According to r2SCAN+rVV10, monoclinic SnHPO₄ (stannous hydrogen phosphate) in P2₁/c has a mean Bader charge (Sn) of 1.55 e, a mean Bader charge (H) of 0.67 e, a mean Bader charge (P) of 3.87 e and a mean Bader charge (O) of -1.52 e. At the r2SCAN level, monoclinic LaAs₂ (lanthanum diarsenide) in Cc shows a mean Bader charge (La) of 1.66 e and a mean Bader charge (As) of -0.83 e. According to r2SCAN+rVV10, tetragonal MgCdIn₂Cl₆ in P4mm has a mean Bader charge (Mg) of 1.75 e, a mean Bader charge (Cd) of 1.25 e, a mean Bader charge (In) of 0.83 e and a mean Bader charge (Cl) of -0.78 e. At the r2SCAN level, rhombohedral Ba₄MgIr₃O₁₂ in R-3m shows a mean Bader charge (Ba) of 1.62 e, a mean Bader charge (Mg) of 1.78 e, a mean Bader charge (Ir) of 1.80 e and a mean Bader charge (O) of -1.14 e. According to r2SCAN+rVV10, orthorhombic FrYCuS₃ in Cmcm has a mean Bader charge (Fr) of 0.83 e, a mean Bader charge (Y) of 2.02 e, a mean Bader charge (Cu) of 0.62 e and a mean Bader charge (S) of -1.15 e. At the r2SCAN level, monoclinic Cu₃V₄Se₈ in Cm shows a mean Bader charge (Cu) of 0.44 e, a mean Bader charge (V) of 1.37 e and a mean Bader charge (Se) of -0.85 e. At the r2SCAN+U level, orthorhombic MnAs₃O₉ in C222₁ shows a mean Bader charge (Mn) of 1.98 e, a mean Bader charge (As) of 2.85 e and a mean Bader charge (O) of -1.17 e. According to r2SCAN+U, cubic Sr₄Fe₃ReO₁₂ in Im-3m has a mean Bader charge (Sr) of 1.64 e, a mean Bader charge (Fe) of 1.91 e, a mean Bader charge (Re) of 3.08 e and a mean Bader charge (O) of -1.28 e.